Simulation summary

## Rb3PdF5 [P4/mbm], holes
HSE06 + SOC results
remark: The holes are so heavy that they may hop rather than move in bands, which the calculation assumes
Seebeck coefficient α for a doping density of 1e+18/cm³ at 300 K: 807 μV K⁻¹
Seebeck coefficient α for a doping density of 1e+19/cm³ at 300 K: 609 μV K⁻¹
Seebeck coefficient α for a doping density of 1e+20/cm³ at 300 K: 410 μV K⁻¹
Seebeck coefficient α for a doping density of 1e+21/cm³ at 300 K: 209 μV K⁻¹

## rhombohedral ErKS2 [R-3m, #166], conduction-band electrons
HSE06 results
Seebeck coefficient α for a doping density of 1e+18/cm³ at 300 K: -530 μV K⁻¹
Seebeck coefficient α for a doping density of 1e+19/cm³ at 300 K: -334 μV K⁻¹
Seebeck coefficient α for a doping density of 1e+20/cm³ at 300 K: -152 μV K⁻¹
Seebeck coefficient α for a doping density of 1e+21/cm³ at 300 K: -41 μV K⁻¹

## TiSnS3 [Pnma], holes
r2SCAN + SOC results
remark: The undoped crystal's own electrons and holes change the coefficient by 10 μV/K or more up to 10¹⁹ per cm³ at 600 K and up to 10²⁰ at 900 K, and the second set's often at heavier doping and lower temperature too. Those values hang on the gap, and on giving electrons and holes the same relaxation time. r2SCAN usually makes a gap too narrow. HSE06 gives these bands a gap of 0.82 eV
Seebeck coefficient α for a doping density of 1e+18/cm³ at 300 K: 483 μV K⁻¹
Seebeck coefficient α for a doping density of 1e+19/cm³ at 300 K: 289 μV K⁻¹
Seebeck coefficient α for a doping density of 1e+20/cm³ at 300 K: 116 μV K⁻¹
Seebeck coefficient α for a doping density of 1e+21/cm³ at 300 K: 21 μV K⁻¹

## alpha-AgSbS2 [C2/c], holes
r2SCAN + SOC results
Seebeck coefficient α for a doping density of 1e+18/cm³ at 300 K: 644 μV K⁻¹
Seebeck coefficient α for a doping density of 1e+19/cm³ at 300 K: 447 μV K⁻¹
Seebeck coefficient α for a doping density of 1e+20/cm³ at 300 K: 258 μV K⁻¹
Seebeck coefficient α for a doping density of 1e+21/cm³ at 300 K: 104 μV K⁻¹